Ta₂TiN₃ [P6̄] by PET-OMat-S (machine-learned potential) -> volume 11.2 Å³/atom
InScN₂ [P3m1], -1% uniaxial deformation along [11̄00] by DFT-PBEsol -> volume 14.7 Å³/atom